revPBE gives tetragonal FeSe (P4/nmm, #129) (remark: doubtful) a mean density of states in a window of roughly ±0.2 eV centred on EF of 0.758 states/eV per atom and a mean Fermi velocity ⟨vF⟩ of 2.492 10⁵ m/s.

PBEsol predicts that the (010) face of orthorhombic SrScSn2Si2 (Amm2, #38) (4.2 Å film) has a mean density of states in a window of roughly ±0.2 eV centred on EF of 0.584 states/eV per atom.

PBEsol gives the (100) surface of CaPd2As2 (I4/mmm) (8.6 Å film) a mean density of states in a window of roughly ±0.2 eV centred on EF of 0.376 states/eV per atom.

PBEsol gives trigonal B4N3P (P3m1, #156) a mean density of states in a window of roughly ±0.2 eV centred on EF of 0.076 states/eV per atom.

PBEsol predicts that the (010) face of monoclinic ordered Hf0.5Ti0.5Si (P21/m, #11) (3.7 Å film) has a mean density of states in a window of roughly ±0.2 eV centred on EF of 0.736 states/eV per atom.

PBEsol predicts that trigonal TiCrAlC (P-3m1, #164) has a mean density of states in a window of roughly ±0.2 eV centred on EF of 0.482 states/eV per atom.

PBE gives the (001) face of monoclinic PdTeSe (C2/m, #12) (5.8 Å film) a mean density of states in a window of roughly ±0.2 eV centred on EF of 0.461 states/eV per atom.

PBE gives tetragonal TiNbO4 (I-4m2, #119) a mean density of states in a window of roughly ±0.2 eV centred on EF of 0.586 states/eV per atom, a spin polarization around the Fermi energy of 70.28 % and a largest single-site spin moment (m_max) of 0.350 Bohr magnetons.

PBE predicts that the (11-20) face of hexagonal MoP (6.5 Å film) has a mean density of states in a window of roughly ±0.2 eV centred on EF of 0.769 states/eV per atom.

r²SCAN gives the (110) face of tetragonal V2CN (P4/mmm, #123) (10.3 Å film) a mean density of states in a window of roughly ±0.2 eV centred on EF of 0.680 states/eV per atom.

AM05 gives the (001) surface of rutile VO2 (P42/mnm) (5.6 Å film) a mean density of states in a window of roughly ±0.2 eV centred on EF of 0.511 states/eV per atom, a spin polarization around the Fermi energy of 87.28 % and a largest single-site spin moment (m_max) of 0.801 Bohr magnetons.

PBE predicts that a film with its surfaces parallel to the (111) planes of Zr3Al (about 8 Å thick) has a mean density of states in a window of roughly ±0.2 eV centred on EF of 1.810 states/eV per atom.